Q: What does r2SCAN+SOC give for tetragonal TaZnAl (P4/nmm)?
A: The ΔHf is -0.1 eV/atom.

Task: estimate the PET-OMAD-S (machine-learned potential) result for tetragonal MoPt (P4/nmm).
Answer: volume 15 A^3/atom